DFT results

We ran LC-ωPBE-D3(BJ)/SMD//B3LYP-D4 on Si–Si oxidation by HO2⁻(aq) in silicon modeled as the SiH2(OH)-Si(SiH3)3 cluster (3 additional explicit water molecules, 1 M etchant, stepwise oxidation) (remark: this method missed its lab check; the change with temperature is unreliable) and found that its log10 k (Eyring, per bond, k in s⁻¹, 80 °C, 1 M etchant) is 5.2.
When the F-F pair (F off-centre on a vacant Al site) in Al in Fm-3m (108-site supercell, 2.56 Å apart, on lattice sites 2.82 Å apart, sharing no host neighbours, one F beside 2 Al, one F beside 3 Al) is calculated with r2SCAN, the relaxation volume difference ΔΩ_rel (pair minus sum of isolated defects) is -1.9 Å^3, the maximum displacement d_max of the host atoms is 0.18 Å, the F QTAIM charge (lower of 2 unique values) is -1.04 e, the net Bader charge of fluorine, the higher of its 2 different values is -0.98 e, the shortest F-Al interatomic distance, lower of 2 distinct values is 1.83 Å and the longer of the 2 distinct F–Al nearest-neighbour distances is 1.91 Å.
When the reaction Ir(acac)(CO)2(g) + Al(C2H5)3(g) → IrAl(s) + CH3C(O)CHCCH2(g) + 3 C2H4(g) + 2 CO(g) + H2(g) + H2O(g) (acac: acetylacetonate) is calculated with ωB97M-V with measured sublimation enthalpies and rev-vdW-DF2's formation energy of the solid (remark: this method missed its lab check), the 298 K reaction enthalpy is 2.89 eV.
We ran B2GP-PLYP-D3(BJ)//ωB97X-D3(BJ) on the gas-phase dissociative electron attachment e⁻ + PH2Et → PHEt + H⁻ (remark: not checked against measurements) and found that its thermochemical threshold Eth(0 K) is 2.84 eV.
We ran PBE0-D3(BJ)//ωB97X-D3(BJ) on the dipolar dissociation (DD) of an isolated CHF2OCH3 molecule by electron impact to give CHF2⁻ and isomerized OCH3⁺ (parent molecule: difluoromethyl methyl ether) (remark: not checked against measurements) and found that its thermochemical threshold Eth(0 K) is 10.96 eV.
When Au5Sr in P6/mmm, No. 191 (r2SCAN-optimized geometry) is calculated with PBEsol, the Fermi velocity averaged over the Fermi surface is 9.51 ×10⁵ m/s.
We ran B3LYP-D4/C-PCM with no outer waters on [Hf(C6H6O7)(H2O)5]2+ in water (dodecahedral, singlet, ligand bound by 1 alcohol OH and 2 carboxyl O, protonated at carboxyl O and coordinated alcohol O; ligand, in any protonation state: citrate) and found that its O–H bond length for the most positively charged H is 0.971 Å, its zero-point energy is 670.2 kJ/mol and its CN of Hf is 8.
We ran LAK on Al5Ni2Zr in I4/mmm, No. 139 (r2SCAN-optimized geometry) and found that its resistivity–mean free path product for transport along a, constant-λ approximation is 13.4 ×10⁻¹⁶ Ω m², its c-axis ρ₀λ figure of merit in the constant-mean-free-path approximation is 35.7 ×10⁻¹⁶ Ω m² and its product of bulk resistivity and electron mean free path ρ0λ (constant λ, conductivity averaged over directions) is 16.9 ×10⁻¹⁶ Ω m².
When CoO → Co + O (gas phase) is calculated with PBE0-D3(BJ)//ωB97X-D3(BJ) (remark: not checked against measurements), the bond dissociation energy at 0 K is 3.90 eV.
We ran HSE06 on r2SCAN geometries on an O atom (bonded to 1 In, 1 Ga and 2 Zn; 3.55 Å from the defect) at interstitial H (charge +1; as a hydroxyl; nearest metals Zn at 2.6 Å, Ga at 2.6 Å, Zn at 2.7 Å, In at 2.8 Å and In at 3.2 Å) in amorphous InGaZnO4 quenched at 3 K/ps (remark: such values missed their lab check; a learned potential made the glass; includes a lasting rearrangement of the glass) and found that its oxygen-17 quadrupolar coupling C_Q is 3.57 MHz.
We ran rev-vdW-DF2 with HSE06 band edges on a nitrogen interstitial defect in cubic boron monoarsenide in F-43m, No. 216 (Δμi = 0 for all elements, relative to the elemental phases) (remark: a lower state may be missing; not checked against measurements) and found that its E_form (EF at midgap) is 3.36 eV and its lowest-formation-energy charge state at midgap is 0.00 e.
When gas-phase fragmentation of the Bi(OH)2⁻ anion to Bi(OH)⁻ and neutral OH is calculated with ωB97M-V//ωB97X-D3(BJ) (remark: not checked against measurements), the 0 K dissociation energy is 2.90 eV.
When fcc copper is calculated with rev-vdW-DF2, the maximum phonon frequency without LO-TO splitting is 246 1/cm, the zero-point energy is 0.031 eV/atom and the lattice vibrational entropy at T = 298 K per mol of formula units is 32.6 J/(mol K).
When the gas-phase reaction Hf(OMe)4(OMe2) → Hf(OMe)4 + Me2O is calculated with r2SCAN-D4//PBE0-D3(BJ) (remark: not checked against measurements), the bond dissociation enthalpy (BDE) at 298 K is 46.1 kJ/mol.
We ran LDA on Sr-site-substituted SrTiO3 in the perovskite structure (3 Ba per 4 f.u.) (lowest arrangement found, (001) film clamped to the lattice of SrRuO3, space group P4mm, pseudocubic axes a ≤ b) (remark: not checked against measurements; for one orientation of the dopants) and found that its unit cell parameter a is 3.864 Å, its lattice constant b is 3.864 Å, its cell length c is 3.999 Å, its unit-cell volume per formula unit (V/Z) is 59.72 Å^3 and its mean interoctahedral B–X–B bond angle is 174.8 deg.
We ran r2SCAN-D4//ωB97X-D3(BJ) on the removal of one bromine atom from an isolated TiOBr molecule to leave TiO (remark: not checked against measurements) and found that its bond dissociation energy at 0 K is 3.96 eV.
When V_Ge near the fully strained Si0.75Ge0.25/Si(001) heterointerface (3.4 angstroms inside the Si0.75Ge0.25 from interface 1, at a site with 2 Ge and 2 Si bonds) is calculated with HSE06 (remark: one site in one model; includes a wider rearrangement of the stack; this method missed its lab check; includes rebonding), the vertical charge transition level above the Si0.75Ge0.25 VBM (charge -1 → -2) is 0.89 eV, the ionic relaxation energy in charge state -2 after a vertical transition from charge state -1 is 0.24 eV, the vertical charge transition level above the Si0.75Ge0.25 VBM (charge -2 → -1) is 0.46 eV, the ionic relaxation energy in charge state -1 after a vertical transition from charge state -2 is 0.20 eV and the mass-weighted displacement ΔQ between charge states -1 and -2 is 3.8 amu^½ Å.
When gaseous CrS3 (name: chromium trisulfide) is calculated with ωB97M-V//ωB97X-D3(BJ) (remark: not checked against measurements; spin-contaminated; not a one-electron transition, so may not be a spectrum's first strong band), the vertical EA is 3.50 eV and the VDE of the anion is 3.66 eV.
We ran r2SCAN-D4//PBE0-D3(BJ) on the gas-phase reaction [WOF4]2 → 2 WOF4 (remark: not checked against measurements) and found that its enthalpy change of dissociation at 298 K is 57.4 kJ/mol.
We ran rev-vdW-DF2 on cleavage of iodine from surface-bound SiIOH, with SiOH and I both staying adsorbed, on tetragonal MoSi2(112) terminated by silicon (remark: not checked against measurements; the surface itself rearranges) and found that its reaction energy with each species adsorbed separately is -0.24 eV.
When the reaction Ge2H6(g) + H* → GeH3* + GeH4(g) (exchange with a surface group; the molecule's Ge atom gives one of its own H atoms to the leaving group, and takes the surface's) at a surface Ge atom next to Ge on H-terminated Si(001)-(2×1) (surface supercell of 2.36 nm²) is calculated with RPBE//r2SCAN+rVV10 (remark: not checked against measurements), the activation energy from the adsorbed state is 1.20 eV, the apparent barrier referenced to separated reactants is 1.58 eV, the Eb,rev referenced to the adsorbed products is 1.48 eV and the energetic span of the reaction path, desorption included (largest rise from any state to a later one) is 1.65 eV.
When the dissociation of adsorbed Ru(C2H4)Cl3 into adsorbed RuCl3 and C2H4 on the Al-terminated RuAl(100) surface is calculated with rev-vdW-DF2 (remark: this method puts whole depositions too far uphill; the program warned about an electronic state; a bond is so stretched that an adsorbate may be little more than its pieces), the reaction energy with each species adsorbed separately is 0.91 eV.
When the reaction Mo((CH3)3CN)(N(CH3)2)* → Mo((CH3)3CN)* + N(CH3)2* on Mo/N-terminated β-Mo2N(001) is calculated with RPBE//rev-vdW-DF2 (remark: this method puts whole depositions too far uphill; the program warned about an electronic state), the reaction energy with each species adsorbed separately is 1.15 eV.
We ran PBEsol on Sn_i migration in 4H-carborundum in P6_3mc, No. 186 (path: the lowest for long-range travel within one plane, charge 0) (remark: depends on the cell's size; not checked against measurements) and found that its lowest principal value of the elastic dipole difference, saddle point minus orientation-averaged ground state (positive = expansive) is -19.0 eV, its ΔP2 (ΔP1 ≤ ΔP2 ≤ ΔP3), principal values of the saddle-point elastic dipole minus the orientation-averaged ground-state dipole, positive = expansive is -12.0 eV and its largest eigenvalue of ΔPij = Pij(saddle) − ⟨Pij(ground state)⟩ averaged over orientations (positive for lattice expansion) is 31.7 eV.